Simulation summary

Sc2TiRh5B2 (P4/mbm) was studied in r2SCAN, where its bulk modulus K equals 215 GPa.
Zn₅TeSe₄ (P3m1, trigonal) was studied in r2SCAN+rVV10, where its bulk modulus K equals 63 GPa.
Within r2SCAN, Sc₃NiGe₂ (Pnma, orthorhombic) is found to have a bulk modulus K of 95 GPa.
Na₂HgGeSe₄ (I4̄2m, tetragonal) was studied in r2SCAN, where its bulk modulus K equals 28 GPa.